Simulation summary

- bismuth selenobromide (space group P63mc, hexagonal): r2SCAN+D3(BJ) elastic constant C33 24.91 GPa, elastic constant C44 8.62 GPa, Poisson's ratio (Hill average) 0.269
- TaIr3Al2 (space group P4/mmm, tetragonal), at 5 GPa: r²SCAN elastic constant C33 462.1 GPa, elastic constant C44 172.7 GPa, Poisson's ratio (Hill average) 0.272, longitudinal speed of sound in a polycrystal 5.568 km/s, transverse speed of sound in a polycrystal 3.117 km/s, elastic Debye temperature 429.1 K
- dihafnium silicide (space group I4/mcm, tetragonal): PBEsol elastic constant C33 285.2 GPa, elastic constant C44 126.6 GPa, Poisson's ratio (Hill average) 0.214, longitudinal speed of sound in a polycrystal 4.963 km/s, transverse speed of sound in a polycrystal 2.995 km/s, elastic Debye temperature 375.0 K
- MgSnH6 (space group P312, trigonal): HSE06 elastic constant C33 81.22 GPa, elastic constant C44 31.08 GPa, Poisson's ratio (Hill average) 0.191, longitudinal speed of sound in a polycrystal 4.743 km/s, transverse speed of sound in a polycrystal 2.932 km/s, elastic Debye temperature 441.0 K
- CoNi2Sn3 (space group P-3m1, trigonal): r²SCAN elastic constant C33 146.8 GPa, elastic constant C44 23.20 GPa, Poisson's ratio (Hill average) 0.447, longitudinal speed of sound in a polycrystal 3.970 km/s, transverse speed of sound in a polycrystal 1.232 km/s, elastic Debye temperature 167.7 K
- Sc3Ni2Cu (space group P-3m1, trigonal): r²SCAN elastic constant C33 173.4 GPa, elastic constant C44 42.54 GPa, Poisson's ratio (Hill average) 0.321, longitudinal speed of sound in a polycrystal 5.558 km/s, transverse speed of sound in a polycrystal 2.852 km/s, elastic Debye temperature 377.3 K
- Na2AgF3 (space group P-3m1, trigonal): WC elastic constant C33 95.99 GPa, elastic constant C44 4.20 GPa, Poisson's ratio (Hill average) 0.411
- LiZrNiIn (space group P4/nmm, tetragonal): PBEsol elastic constant C33 165.5 GPa, elastic constant C44 34.88 GPa, Poisson's ratio (Hill average) 0.289, longitudinal speed of sound in a polycrystal 4.473 km/s, transverse speed of sound in a polycrystal 2.436 km/s, elastic Debye temperature 317.8 K
- Ni5Cu2Sn (space group I4/mmm): PBEsol elastic constant C33 230.3 GPa, elastic constant C44 122.0 GPa, Poisson's ratio (Hill average) 0.332, longitudinal speed of sound in a polycrystal 5.514 km/s, transverse speed of sound in a polycrystal 2.766 km/s, elastic Debye temperature 407.9 K
- HfTi2S2Se4 (space group P3m1, trigonal), on the lattice of HfZr2S2Se4: rev-vdW-DF2 elastic constant C33 17.47 GPa, Poisson's ratio (Hill average) 0.153
- Zr4NbC4 (space group I4/m, tetragonal): r²SCAN elastic constant C33 358.9 GPa, elastic constant C44 109.2 GPa, Poisson's ratio (Hill average) 0.235, longitudinal speed of sound in a polycrystal 7.433 km/s, transverse speed of sound in a polycrystal 4.372 km/s, elastic Debye temperature 597.1 K
- Ti4NiAg (space group P4/mmm): PBEsol elastic constant C33 167.2 GPa, elastic constant C44 83.25 GPa, Poisson's ratio (Hill average) 0.316, longitudinal speed of sound in a polycrystal 5.790 km/s, transverse speed of sound in a polycrystal 3.005 km/s, elastic Debye temperature 402.6 K